Q: What does DFT (LDA) give for a 2D sheet of ordered GaTe₀.₅Se₀.₅?
A: The ionisation energy is 5.68 eV.

Q: What does DFT (r2SCAN) give for Nb incorporated on the Zr sublattice in ZrYN₂ [#166] (1 out of 7)?
A: The density of states within about 0.4 eV of the Fermi energy is 0.229 states/eV per atom.